crystal	symmetry	theory	V/N [Å³ per atom]
Rb2Pu2O7	Imma	DFT (r2SCAN)	17
Ca₃Ga₂Bi₄	C2/c	r2SCAN+rVV10	31
Tm5Ni2In4	Pbam	DFT (r2SCAN)	22
NaReCl₆	C2/m	r2SCAN+rVV10	25
Zr₂CoAs	P2₁/m	DFT (r2SCAN)	18
MnPd₁₄Bi	P4/mmm	DFT (r2SCAN)	15
CuAuIn₂S₄	Fmm2	DFT (r2SCAN)	23
Lu3O4Br	Cmcm	DFT (r2SCAN)	16
RbAgSrCl₄	P2₁/m	r2SCAN+rVV10	29
Sc₅In₃	Cmmm	DFT (r2SCAN)	23
La₁₀Y₉S₂₇	C2/m	DFT (r2SCAN)	24
Ba3CaAg2	C2/m	DFT (r2SCAN)	44